LaFeGa3 intermetallic (P63/mmc, hexagonal) was studied in DFT-PBE, where its lattice parameter a equals 6.340 Å and its unit-cell parameter c equals 5.512 Å.